formula, symmetry, case, lab value, method, result
GeSnS3Se, P3m1, -, -, PBE+D3(BJ), calculated band gap 0.3 eV
Li6NbAsO8, P2, +2% uniaxial strain along [010], -, PBE0@PBE, calculated band gap 5.9 eV
tin, Cmce, -, "Sn (α): band gap = 0.0 eV (300 K, direct)", DFT (r2SCAN), calculated band gap 0.0 eV
bcc niobium metal, -, "(001) biaxial strain, ε_∥ = +2%, ε_⊥ = 0", -, DFT-PBE, "density of states within about 0.2 eV of the Fermi level 1.623 states/eV per atom; mean Fermi velocity 5.231 10⁵ m/s; mean in-plane stress, positive in tension 6.926 GPa"